Computed values

We ran B3LYP-D4/C-PCM with no outer waters on [Mn(C6H5O2)(H2O)4]⁺(aq) (octahedral, sextet, ligand bound by 1 phenolic O and 1 phenolic OH, protonated at coordinated phenolic O; ligand, in any protonation state: catecholate) and found that its computed Mn–O(phenol) bond length is 2.056 Å, its bond length from Mn to the ligand's phenolic OH is 2.288 Å, its shortest Mn–Ow bond distance is 2.209 Å and its longest Mn–O(H2O) bond is 2.253 Å.